{"compound": "ZnYPS", "space_group": "R-3m, rhombohedral", "method": "r2SCAN+rVV10", "exfoliation energy [meV/Å²]": 16.4, "exfoliation energy [meV/atom]": 29, "layer ionisation energy [eV]": 6.50, "layer electron affinity [eV]": 5.05}
{"compound": "ZnMg2Cl6", "space_group": "P-31m, trigonal", "method": "r2SCAN+rVV10", "exfoliation energy [meV/Å²]": 11.8, "exfoliation energy [meV/atom]": 44, "layer ionisation energy [eV]": 8.44, "layer electron affinity [eV]": 2.54}
{"compound": "Au2AgF12", "space_group": "P-1, triclinic", "method": "r2SCAN+rVV10", "exfoliation energy [meV/Å²]": 15.9, "exfoliation energy [meV/atom]": 27, "layer ionisation energy [eV]": 10.15, "layer electron affinity [eV]": 9.38}
{"compound": "Mn3CoO8", "space_group": "R-3m, rhombohedral", "method": "r2SCAN+U+rVV10", "exfoliation energy [meV/Å²]": 21.7, "exfoliation energy [meV/atom]": 51, "layer ionisation energy [eV]": 8.82, "layer electron affinity [eV]": 6.85}